DFT results

crystal, functional, remark, result
CH3C(C)CH* dissociation into CH3CCH* and C* on the Al/Ni-terminated NiAl(110) surface, harmonic transition-state theory on RPBE//rev-vdW-DF2, -, "log10 of the forward rate constant in s⁻¹ at 200 °C 2.2; log10 of the forward rate constant in s⁻¹ at 300 °C 4.1; log10 of the forward rate constant in s⁻¹ at 400 °C 5.5; lg(k_rev/s⁻¹) at 300 °C, site-normalised, unit coverages 4.4"
AlH2F(a) → AlH2(a) + F(a) on the Ru(0001) facet, harmonic transition-state theory on RPBE//rev-vdW-DF2, -, "log10 of the forward rate constant in s⁻¹ at 200 °C -9.0; log10 of the forward rate constant in s⁻¹ at 300 °C -5.1; log10 of the forward rate constant in s⁻¹ at 400 °C -2.4; lg(k_rev/s⁻¹) at 300 °C, site-normalised, unit coverages 11.7; log10 of the reactive sticking probability at 300 °C 0.0"
the reaction MoCl2* + H* → MoCl* + HCl* on Si-terminated Mo5Si3(110), harmonic transition-state theory on RPBE//rev-vdW-DF2, "only an estimate, as no saddle converged", "log10(k_f/s⁻¹) at 200 °C, per site at unit coverages -1.0; log10(k_f/s⁻¹) at 300 °C, per site at unit coverages 2.0; log10(k_f/s⁻¹) at 400 °C, per site at unit coverages 4.1; lg(k_rev/s⁻¹) at 300 °C, site-normalised, unit coverages 12.1"
NH2NH(a) → NH2N(a) + H(a) on the Ir(211) facet, harmonic transition-state theory on r2SCAN+rVV10//rev-vdW-DF2, the same calculation in rev-vdW-DF2 missed its lab check on barriers, "log10 of the forward rate constant in s⁻¹ at 200 °C 3.3; log10 of the forward rate constant in s⁻¹ at 300 °C 5.2; log10 of the forward rate constant in s⁻¹ at 400 °C 6.5; lg(k_rev/s⁻¹) at 300 °C, site-normalised, unit coverages -0.7"